Sr3NiZn2Sb4 (R-3m) by r2SCAN meta-GGA (remark: the magnetic order is undecided) -> maximum atomic magnetic moment μ_max 0.10 μ_B, J_s 0.05 T, unsigned degree of spin polarisation at E_F 1 %
Pt2CrTiO6 (Pm) by r2SCAN+U -> maximum atomic magnetic moment μ_max 2.39 μ_B, J_s 0.00 T, unsigned degree of spin polarisation at E_F 2 %, energy by which FM order is favored over the best competing order -14 meV per magnetic atom